Simulation summary

[optB86b-vdW] bilayer of α-In2Se3-type Ga2Te3 (fourfold side down) in AbBcA CbBaC stacking, site order: bottom to top, uppercase = anion (remark: not checked against measurements; rough, as the gap is nearly or fully closed; a layer's own planes slip at some shifts, so it may keep its form only by symmetry; sensitive to the choice of valence shells): energy relative to AbBcA BaAcB stacking = -5.53 meV per unit cell, van der Waals gap (distance between facing atomic planes) = 3.226 Å